With r2SCAN+D3(BJ), we obtain for Pt$_{4}$SSe$_{4}$Te$_{3}$ [Pm] (sheared by +3.6% between the [010] and [001] axes) a mean distance to the closest neighbouring atom of 2.538 angstrom, a smallest first-neighbour distance of platinum of 2.459 angstrom and a longest center-to-vertex distance in the Pt coordination polyhedron of 2.657 angstrom.
Calculations on Sn$_{3}$NiTe$_{4}$ [R3m] (lattice fixed to that of Pt$_{3}$NiTe$_{4}$) with rev-vdW-DF2 yield a mean distance to the closest neighbouring atom of 2.718 angstrom and an avg. NN distance at the Sn site (6 neighbors) of 2.819 angstrom.
With DFT (PBEsol), we obtain for a 2D sheet of WTeSe (in-plane strain: +0.75%, biaxial) a mean distance to the closest neighbouring atom of 2.588 angstrom, a thickness d from the bottommost to the topmost atom of 3.744 angstrom, a smallest first-neighbour distance of tungsten of 2.528 angstrom and a longest center-to-vertex distance in the W coordination polyhedron of 2.712 angstrom.
Calculations on a 2D sheet of FeCuO$_{4}$ with DFT (PBEsol) yield a mean distance to the closest neighbouring atom of 1.841 angstrom, a thickness d from the bottommost to the topmost atom of 2.205 angstrom, a lattice parameter a of 2.740 angstrom, a lattice parameter b of 5.438 angstrom and an avg. NN distance at the Cu site (6 neighbors) of 2.058 angstrom.
With DFT (PBEsol), we obtain for a 2D sheet of PtSSe (in-plane strain: -2%, biaxial) a mean distance to the closest neighbouring atom of 2.414 angstrom, a thickness d from the bottommost to the topmost atom of 2.612 angstrom, a smallest first-neighbour distance of platinum of 2.388 angstrom and a longest center-to-vertex distance in the Pt coordination polyhedron of 2.466 angstrom.
Calculations on ZnGa$_{6}$SiN$_{8}$ [Pm] (lattice fixed to that of ZnIn$_{6}$SiN$_{8}$) with DFT (PBEsol) yield a mean distance to the closest neighbouring atom of 2.010 angstrom and an avg. NN distance at the Ga site (4 neighbors) of 2.119 angstrom.
With DFT (PBEsol), we obtain for a 2D sheet of GeC (+0.8% uniaxial strain along the shortest lattice vector) a mean distance to the closest neighbouring atom of 1.869 angstrom, a thickness d from the bottommost to the topmost atom of 0.000 angstrom, a smallest first-neighbour distance of germanium of 1.869 angstrom, a longest center-to-vertex distance in the Ge coordination polyhedron of 1.874 angstrom and a transverse in-plane strain ε$_{trans}$ of -0.273 %.
Calculations on SbNbSe$_{4}$ [Cmmm] (lattice fixed to that of SbNbS$_{4}$) with DFT (PBEsol) yield a mean distance to the closest neighbouring atom of 2.482 angstrom and an avg. NN distance at the Se site (3 neighbors) of 2.541 angstrom.
Calculations on Mn3Fe3Ni4 [P4/mmm] (+3.6% uniaxial strain along [110], other dimensions held) with DFT (PBEsol) (remark: doubtful) yield a mean distance to the closest neighbouring atom of 2.463 angstrom, a smallest first-neighbour distance of iron of 2.433 angstrom and a longest center-to-vertex distance in the Fe coordination polyhedron of 2.534 angstrom.
With DFT (PBEsol), we obtain for ordered Ge$_{1.5}$Si$_{1.5}$N$_{4}$ [P$\bar{6}$] (+1% [0001] uniaxial strain, lateral dimensions fixed) a mean distance to the closest neighbouring atom of 1.771 angstrom, a smallest first-neighbour distance of nitrogen of 1.738 angstrom and a longest center-to-vertex distance in the N coordination polyhedron of 1.860 angstrom.
Calculations on V2AlC [P63/mmc] (on the lattice of Ti2AlC) with DFT (PBEsol) yield a mean distance to the closest neighbouring atom of 2.273 angstrom and an avg. NN distance at the V site (3 neighbors) of 2.059 angstrom.
Calculations on ordered GeS$_{0.25}$Se$_{0.75}$ [Pm] (-3% (001) biaxial strain, out-of-plane dimension fixed) with rev-vdW-DF2 yield a mean distance to the closest neighbouring atom of 2.525 angstrom, a smallest first-neighbour distance of germanium of 2.443 angstrom and a longest center-to-vertex distance in the Ge coordination polyhedron of 2.613 angstrom.
Calculations on ZrSnSSe$_{3}$ [P3m1] (+2.4% (0001) biaxial strain, out-of-plane dimension fixed) with r2SCAN+D3(BJ) yield a mean distance to the closest neighbouring atom of 2.681 angstrom, a smallest first-neighbour distance of selenium of 2.725 angstrom and a longest center-to-vertex distance in the Se coordination polyhedron of 2.725 angstrom.
With DFT (PBEsol), we obtain for In$_{2}$GeSiO$_{7}$ [Cm] (sheared by +6.75% between the [001] and [010] axes) a mean distance to the closest neighbouring atom of 1.762 angstrom, a smallest first-neighbour distance of oxygen of 1.614 angstrom and a longest center-to-vertex distance in the O coordination polyhedron of 1.767 angstrom.
With DFT (PBE), we obtain for CaNi$_{2}$ [Fd$\bar{3}$m] (lattice fixed to that of CaPd$_{2}$) a mean distance to the closest neighbouring atom of 2.894 angstrom and an avg. NN distance at the Ni site (6 neighbors) of 2.737 angstrom.
Calculations on PdNiZn$_{2}$ [Pmmm] (sheared by +2.4% between the [100] and [001] axes) with DFT (PBE) yield a mean distance to the closest neighbouring atom of 2.557 angstrom, a smallest first-neighbour distance of palladium of 2.632 angstrom and a longest center-to-vertex distance in the Pd coordination polyhedron of 2.829 angstrom.
With DFT (LDA), we obtain for a 2D sheet of TaS$_{2}$ (in-plane strain: +1.6%, biaxial) a mean distance to the closest neighbouring atom of 2.456 angstrom, a thickness d from the bottommost to the topmost atom of 3.013 angstrom, a smallest first-neighbour distance of tantalum of 2.456 angstrom and a longest center-to-vertex distance in the Ta coordination polyhedron of 2.456 angstrom.
Calculations on Hf2ZrC2N [P3m1] (+2.4% biaxial strain in the (0001) plane, other dimensions held) with DFT (PBE) yield a mean distance to the closest neighbouring atom of 2.332 angstrom, a smallest first-neighbour distance of carbon of 2.307 angstrom and a longest center-to-vertex distance in the C coordination polyhedron of 2.378 angstrom.
Calculations on ordered In$_{0.5}$Al$_{0.5}$N [Pmc2$_{1}$] (+2.4% (001) biaxial strain, out-of-plane dimension fixed) with DFT (PBE) yield a mean distance to the closest neighbouring atom of 2.002 angstrom, a smallest first-neighbour distance of aluminum of 1.918 angstrom and a longest center-to-vertex distance in the Al coordination polyhedron of 1.986 angstrom.
Calculations on Hf2W2C3 [R-3m] (+1.5% uniaxial strain along [0001], other dimensions held) with DFT (PBE) yield a mean distance to the closest neighbouring atom of 2.203 angstrom, a smallest first-neighbour distance of tungsten of 2.172 angstrom and a longest center-to-vertex distance in the W coordination polyhedron of 2.268 angstrom.
With DFT (PBE), we obtain for Li$_{2}$CdSiS$_{4}$ [I$\bar{4}$] (-3% [001] uniaxial strain, lateral dimensions fixed) a mean distance to the closest neighbouring atom of 2.265 angstrom, a smallest first-neighbour distance of sulfur of 2.141 angstrom and a longest center-to-vertex distance in the S coordination polyhedron of 2.532 angstrom.
With rev-vdW-DF2, we obtain for Ge$_{2}$SbGaTe$_{5}$ [P3m1] (+2.4% (0001) biaxial strain, out-of-plane dimension fixed) a mean distance to the closest neighbouring atom of 2.961 angstrom, a smallest first-neighbour distance of antimony of 3.028 angstrom and a longest center-to-vertex distance in the Sb coordination polyhedron of 3.217 angstrom.
Calculations on Zr$_{4}$C$_{3}$ [R$\bar{3}$m] (lattice fixed to that of Nb$_{4}$C$_{3}$) with PBE+D3(BJ) yield a mean distance to the closest neighbouring atom of 2.179 angstrom and an average distance from the Zr site to its first coordination shell of 2.211 angstrom.
Calculations on Sr2TiRuO6 [P4/mmm] (at the lattice parameters of Sr2HfRuO6) with DFT (PBE) yield a mean distance to the closest neighbouring atom of 2.190 angstrom and an avg. NN distance at the Ti site (6 neighbors) of 2.021 angstrom.
Calculations on TiMoSe$_{2}$Te$_{2}$ [P$\bar{6}$m2] (lattice fixed to that of WMoSe$_{2}$Te$_{2}$) with PBE+D3(BJ) yield a mean distance to the closest neighbouring atom of 2.642 angstrom and an avg. NN distance at the Ti site (6 neighbors) of 2.734 angstrom.
With PBE+D3(BJ), we obtain for VTi2S2Se4 [C2/m] (on the lattice of VSn2S2Se4) a mean distance to the closest neighbouring atom of 2.468 angstrom and an avg. NN distance at the Ti site (6 neighbors) of 2.587 angstrom.
With DFT (LDA), we obtain for RuSi2 [Fm-3m] (on the lattice of CoSi2) a mean distance to the closest neighbouring atom of 2.289 angstrom and an avg. NN distance at the Ru site (8 neighbors) of 2.289 angstrom.
With DFT (PBEsol), we obtain for Sr2RuSnO6 [I4/m] (+4.5% [110] uniaxial strain, lateral dimensions fixed) a mean distance to the closest neighbouring atom of 2.127 angstrom, a smallest first-neighbour distance of tin of 2.050 angstrom and a longest center-to-vertex distance in the Sn coordination polyhedron of 2.132 angstrom.
When Fe4N (Pm-3m) is measured, a = 3.795 Å (antiperovskite, bulk). With DFT (PBEsol), we obtain for gamma′-Fe$_{4}$N (remark: doubtful) a mean distance to the closest neighbouring atom of 2.025 angstrom, a lattice parameter a of 3.740 angstrom and an average distance from the Fe site to its first coordination shell of 2.386 angstrom.
With DFT (PBE), we obtain for Ag$_{5}$HgSbO$_{6}$ [P$\bar{3}$1c] (-3.6% (11$\bar{2}$0) biaxial strain, out-of-plane dimension fixed) a mean distance to the closest neighbouring atom of 2.083 angstrom, a smallest first-neighbour distance of antimony of 2.006 angstrom and a longest center-to-vertex distance in the Sb coordination polyhedron of 2.011 angstrom.
With DFT (PBE), we obtain for InAlS$_{3}$ [R3c] (sheared by +3% between the [11$\bar{2}$0] and [0001] axes) a mean distance to the closest neighbouring atom of 2.439 angstrom, a smallest first-neighbour distance of sulfur of 2.396 angstrom and a longest center-to-vertex distance in the S coordination polyhedron of 2.751 angstrom.
Calculations on Co$_{2}$PdFe [P2$_{1}$/m] (-2.25% (001) biaxial strain, out-of-plane dimension fixed) with DFT (PBEsol) yield a mean distance to the closest neighbouring atom of 2.431 angstrom, a smallest first-neighbour distance of iron of 2.414 angstrom and a longest center-to-vertex distance in the Fe coordination polyhedron of 2.604 angstrom.